Simulation summary

1. amorphous SiO2 with 4.1 F per nm², C atom (bonded to 2 H, N and C) of intact adsorbed BuNH2, coverage 0.69 per nm²: r²SCAN ΔSCF on r²SCAN+rVV10 geometries (remark: not checked against measurements; one small patch, and a learned potential made the glass; the surface is metastable, as it has a lower form) core-level C 1s binding-energy shift (relative to C bonded to 2 H, N and C in gaseous BuNH2) 1.33 eV, initial-state part of the C 1s shift (relative to C bonded to 2 H, N and C in gaseous BuNH2) 2.21 eV, final-state (screening) part of the C 1s shift (relative to C bonded to 2 H, N and C in gaseous BuNH2) -0.88 eV